First-principles data

At the DD-RSH-CAM level, La_{W} in tungstenite (WS2) in P63/mmc, #194 (remark: further charges may be stable) shows a zero-phonon energy for electron capture at a centre of charge 0 of 1.21 eV, a Franck-Condon shift dFC for capture of an electron by a center of charge 0 of 0.03 eV, a vertical emission energy for radiative electron capture by the 0 state of 1.19 eV and an emission FWHM at 300 K for electron capture in charge state 0 of 0.09 eV.
At the r²SCAN level, recoil-free γ-ray resonance absorption by gold-197 in YAuSi in Immm, #71 shows a ΔEQ(Au) of 4.46 mm/s, a principal component of the electric field gradient at the gold site of 42.1 ×10²¹ V/m² and a ηQ(Au) of 0.00.
According to r2SCAN+rVV10, tetragonal InGaAs2(001) [zincblende (100)] with a cubic InP(100) overlayer, coincidence cell 4 has an interfacial work of separation of 2.16 J/m2.
According to r²SCAN, Y5Pt2Sb in I4/mcm, #140 has a principal component of the electric field gradient at the platinum site of 10.4 ×10²¹ V/m² and a ηQ(Pt) of 0.51.